Cs₂Ta₃I₆Cl₃ (No. 12) by rev-vdW-DF2 → volume 36 Å³ per atom